Simulation summary

monoclinic SSn6Te5 [C2/m] by MACE-MPA-0 (machine-learned potential) → bulk modulus 39 GPa
rhombohedral BiBr6K2Li [R-3], on the lattice of LiK2BiCl6 by WC (remark: without LO-TO splitting) → highest zone-center phonon 336 cm⁻¹
trigonal BiCdF6Rb [P312] by HSE06 → theoretical smallest direct gap 6.128 eV
trigonal MoNbS3Se [P3m1] by PBEsol (remark: doubtful: it includes the strain energy of another functional's geometry) → formation energy -0.98 eV per atom
HfAu [P4/nmm] by MS-B86bl → volume 19.0 Å³ per atom
Ca4CdCuO6 [C2/m] by PBEsol → bulk modulus 111 GPa
YPdGa2 [R-3m] by r2SCAN → resistivity times mean free path, ρλ (in the basal plane) 11.91 10⁻¹⁶ Ω m², resistivity times mean free path, ρλ (along c) 34.61 10⁻¹⁶ Ω m²
hexagonal AgLiSe [P63/mmc] by PBEsol → lowest optical phonon at the zone centre (negative if imaginary) -81.61 cm⁻¹